Crystal  Symmetry  System  Theory  Remark  Result  measured
BeS  P42/mnm  -  GW (G0W0@PBE)  -  theoretical direct gap Eg,dir 5.470 eV  -
GeSi5N8  R-3m  -  PBEsol  -  lowest optical-branch frequency at the BZ center (negative for an imaginary mode) 219.9 1/cm; orientationally averaged electronic relative permittivity εr,∞ 5.576; static refractive index n(0) averaged over directions 2.361; optical anisotropy Δn (ne − no) 0.025  -
Ti2ZrS5Se  P3m1  -  PBE+D3(BJ)  -  V/N 19.7 Å³ per atom  -
In6PAs2Sb3  Cm  (100) plane strained biaxially by +0.5%  r²SCAN  -  V/N 26.4 Å³ per atom  -
Si4GeSn3  Cm  -2% uniaxial strain along [100]  r²SCAN  doubtful: the gap is so narrow that the bands may be crossed or inverted  theoretical direct gap Eg,dir 0.049 eV  -
Pb5SeTe4  I4/mmm  -  PW91  -  theoretical bandgap 0.48 eV  -
beta-Si3N4  -  (10-10) plane strained biaxially by -2.25%  PBE+D3(BJ)  -  theoretical bandgap 4.49 eV  unstrained Si3N4 (amorphous): band gap 5.0 eV (298 K)
Rb3TaSe4  I-42m  -  PBE  -  theoretical direct gap Eg,dir 2.331 eV  -
GeSi3O8  Immm  -1.5% biaxial strain in the (010) plane  optB88-vdW  -  orientationally averaged effective hole mass (harmonic average) 1.319 mₑ  -
SrCeO3  P3m1  (0001) plane strained biaxially by -3%  PBEsol+U  -  E_strained − E_unstrained 22.81 meV/atom; mean biaxial stress (tension positive) -8.416 GPa  -
MgSnZnO3  P3m1  -  LDA  doubtful: it includes the strain energy of another functional's geometry  formation energy from the elements -1.93 eV/atom  -
HfP2S6  Fdd2  -  r²SCAN  -  length of lattice vector a 7.967 Å; b 11.43 Å; length of lattice vector c 21.67 Å; density 2.913 g/cc; mean nearest-neighbour distance 2.077 Å; shortest S–neighbor distance in the first coordination shell 2.013 Å  -
TiVGe2  Pmmm  3 GPa  LDA (VWN)  -  N(E) within ~0.2 eV of EF 0.719 states/eV per atom  -
Ge2SbGaTe5  P3m1  3 GPa  rev-vdW-DF2  -  relative volume change -5.996 %  -
In4PAs2Sb  R3m  -  PBEsol  -  length of lattice vector a 4.343 Å; length of lattice vector c 42.67 Å; density 5.444 g/cc; mean nearest-neighbour distance 2.627 Å; shortest In–neighbor distance in the first coordination shell 2.556 Å; maximum first-shell In–neighbour separation r_max 2.814 Å  -
ZrTiNbN3  I4mm  -  PBE  -  length of lattice vector a 3.137 Å; length of lattice vector c 13.33 Å; density 6.936 g/cc; mean nearest-neighbour distance 2.149 Å; shortest Nb–neighbor distance in the first coordination shell 2.136 Å; maximum first-shell Nb–neighbour separation r_max 2.356 Å  -